Calculated properties

tetragonal W₂Ru in P4/mmm, No. 123, on the lattice of Ta2Ru
functional: r2SCAN meta-GGA
nearest-neighbor distance averaged over all atoms: 2.733 Å
mean W-site bond distance (CN = 8): 2.775 Å

monoclinic Li₂AlGaI₈ in C2, No. 5, +1.5% uniaxial strain along [001], other dimensions held
functional: r2SCAN meta-GGA
nearest-neighbor distance averaged over all atoms: 2.604 Å
minimum distance from Li to its nearest neighbors: 2.796 Å
d_max from Li to its first coordination shell: 2.801 Å

trigonal RbLiSnCl₆ in P312, No. 149, +1.6% biaxial strain in the (0001) plane, other dimensions held
functional: HSE06 hybrid DFT
nearest-neighbor distance averaged over all atoms: 2.574 Å
minimum distance from Sn to its nearest neighbors: 2.452 Å
d_max from Sn to its first coordination shell: 2.452 Å

AgGaTe2 in R-3m, on the lattice of InGaTe2
functional: r2SCAN meta-GGA
nearest-neighbor distance averaged over all atoms: 3.005 Å
mean Ag-site bond distance (CN = 6): 3.075 Å

tetragonal TaNiRhZn in I-4m2, No. 119, on the lattice of TaIrRhZn
functional: r2SCAN meta-GGA
nearest-neighbor distance averaged over all atoms: 2.692 Å
mean Ni-site bond distance (CN = 12): 2.761 Å

tetragonal Cu₂GaAlTe₄ in I-42m, No. 121, on the lattice of Cu2InAlTe4
functional: r2SCAN meta-GGA
nearest-neighbor distance averaged over all atoms: 2.634 Å
mean Ga-site bond distance (CN = 4): 2.705 Å

trigonal HfMo₄Se₁₀ in P-3m1, No. 164, on the lattice of HfSn4Se10
functional: r2SCAN+rVV10
nearest-neighbor distance averaged over all atoms: 2.632 Å

trigonal Ge₂Y₂S₅ in P-3m1, No. 164, on the lattice of Ge2Bi2S5
functional: r2SCAN+rVV10
nearest-neighbor distance averaged over all atoms: 2.677 Å
mean Y-site bond distance (CN = 6): 2.756 Å

monoclinic SrGeAs₂O₈ in C2/m, No. 12, on the lattice of SrGeP2O8
functional: r2SCAN meta-GGA
nearest-neighbor distance averaged over all atoms: 1.757 Å

Ni2AuAl in P4/mmm, on the lattice of Ni2AuGa
functional: r2SCAN meta-GGA
nearest-neighbor distance averaged over all atoms: 2.609 Å
mean Al-site bond distance (CN = 12): 2.636 Å

TiNi4Al5 in P4/mmm, on the lattice of CoNi4Al5
functional: r2SCAN meta-GGA
nearest-neighbor distance averaged over all atoms: 2.449 Å
mean Ti-site bond distance (CN = 8): 2.701 Å

cubic Ba₂AlBiO₆ in Fm-3m, No. 225, on the lattice of Ba2ScBiO6
functional: r2SCAN meta-GGA
nearest-neighbor distance averaged over all atoms: 2.224 Å
mean Al-site bond distance (CN = 6): 2.021 Å

tetragonal strontium orthogermanate (Sr₂GeO₄) in I4/mmm, No. 139, +1.5% biaxial strain in the (001) plane, other dimensions held
functional: r2SCAN meta-GGA
nearest-neighbor distance averaged over all atoms: 2.089 Å
minimum distance from Ge to its nearest neighbors: 1.894 Å
d_max from Ge to its first coordination shell: 1.949 Å

hexagonal chromium(II) sulfide (CrS) in P6₃/mmc, No. 194, on the lattice of CrSe
functional: r2SCAN meta-GGA
nearest-neighbor distance averaged over all atoms: 2.680 Å
mean S-site bond distance (CN = 6): 2.680 Å

monoclinic MnGaP₂O₈ in C2, No. 5, on the lattice of AlGaP2O8
functional: HSE06 hybrid DFT
nearest-neighbor distance averaged over all atoms: 1.581 Å
mean Mn-site bond distance (CN = 4): 1.865 Å

SrCu2GeSi in I4mm, on the lattice of SrAg2GeSi
functional: r2SCAN meta-GGA
nearest-neighbor distance averaged over all atoms: 2.706 Å
mean Cu-site bond distance (CN = 4): 2.553 Å

trigonal Au₂In₃ in P-3m1, No. 164, on the lattice of Ir2In3
functional: r2SCAN meta-GGA
nearest-neighbor distance averaged over all atoms: 2.667 Å
mean Au-site bond distance (CN = 11): 2.917 Å

monoclinic Hg₂AlGa₃Se₄ in Cm, No. 8
functional: DFT (PBEsol)
remark: doubtful: the cells may differ in a second way, such as a distortion that only some of them made, so their differences needn't come from the stated change
nearest-neighbor distance averaged over all atoms: 2.609 Å

orthorhombic CsBa₂TaO₅ in Immm, No. 71, on the lattice of RbBa2TaO5
functional: r2SCAN meta-GGA
nearest-neighbor distance averaged over all atoms: 2.276 Å
mean Cs-site bond distance (CN = 10): 3.179 Å

In2Al2AsBi3 in P3m1, on the lattice of In2Al2AsSb3
functional: r2SCAN meta-GGA
nearest-neighbor distance averaged over all atoms: 2.636 Å
mean Bi-site bond distance (CN = 4): 2.744 Å

tetragonal CdHgZn₂Se₄ in P-42m, No. 111, +4.5% shear strain between [110] and [001]
functional: HSE06 hybrid DFT
nearest-neighbor distance averaged over all atoms: 2.519 Å
minimum distance from Cd to its nearest neighbors: 2.634 Å
d_max from Cd to its first coordination shell: 2.655 Å

hexagonal KLuO₂ in P6₃/mmc, No. 194, +4.5% shear strain between [1-100] and [11-20]
functional: HSE06 hybrid DFT
nearest-neighbor distance averaged over all atoms: 2.364 Å
minimum distance from Lu to its nearest neighbors: 2.237 Å
d_max from Lu to its first coordination shell: 2.287 Å

tetragonal SrCu₂O₂ in I4₁/amd, No. 141, +2% uniaxial strain along [001], other dimensions held
functional: r2SCAN meta-GGA
nearest-neighbor distance averaged over all atoms: 1.976 Å
minimum distance from Sr to its nearest neighbors: 2.508 Å
d_max from Sr to its first coordination shell: 2.729 Å

cubic lithium oxide (Li₂O) in Fm-3m, No. 225, +4.5% uniaxial strain along [111], other dimensions held
functional: DFT (PBEsol)
nearest-neighbor distance averaged over all atoms: 1.995 Å
minimum distance from O to its nearest neighbors: 1.995 Å
d_max from O to its first coordination shell: 2.078 Å